Computed values

- orthorhombic Ba2ZrGeO6 (space group Amm2): optB86b-vdW hole effective mass mh* harmonically averaged over directions 1.489 m_e
- monoclinic AuSO3 (space group P2_1/m): PBEsol+U+D3 (remark: doubtful) hole effective mass mh* harmonically averaged over directions 1.821 m_e
- monoclinic diphosphorus triselenide (space group P2_1/c): PBE+D3 (remark: doubtful) hole effective mass mh* harmonically averaged over directions 1.774 m_e
- hexagonal WMoSe4 (space group P-6m2), under biaxial strain of +1.6% in the (0001) plane: PBE+D3(BJ) hole effective mass mh* harmonically averaged over directions 0.788 m_e, strain energy per atom 6.746 meV/atom, average in-plane normal stress (+ tensile, − compressive) 3.422 GPa
- tetragonal SiSnO4 (space group P-4m2): DFT-PBEsol hole effective mass mh* harmonically averaged over directions 1.488 m_e
- Pb2STe (space group Pmm2), -1.5% biaxial strain in the (100) plane: GLLB-SC (remark: doubtful) hole effective mass mh* harmonically averaged over directions 0.229 m_e
- A-lanthanum sesquioxide, -4.5% biaxial strain parallel to (11-20), zero out-of-plane strain: DFT (r2SCAN) hole effective mass mh* harmonically averaged over directions 1.240 m_e
- Zn2ScAl3O8 (space group Cm): DFT (LDA) (remark: doubtful) hole effective mass mh* harmonically averaged over directions 1.527 m_e
- orthorhombic Ba3Ti2SnO9 (space group Cmmm), under uniaxial strain of -2.4% in the [100] direction: DFT (r2SCAN) (remark: doubtful) hole effective mass mh* harmonically averaged over directions 1.178 m_e
- WMo3S8 (space group P-6m2), +1.5% uniaxial strain along [11-20], other dimensions held: DFT (r2SCAN) hole effective mass mh* harmonically averaged over directions 0.661 m_e
- trigonal In3ScN4 (space group P3m1), with the lattice vectors of In3AlN4: DFT (LDA) hole effective mass mh* harmonically averaged over directions 0.631 m_e
- caesium silver antimony chloride double perovskite (space group Fm-3m), under biaxial strain of +1% in the (110) plane: DFT-PBEsol hole effective mass mh* harmonically averaged over directions 0.365 m_e, strain energy per atom 0.675 meV/atom, average in-plane normal stress (+ tensile, − compressive) 0.408 GPa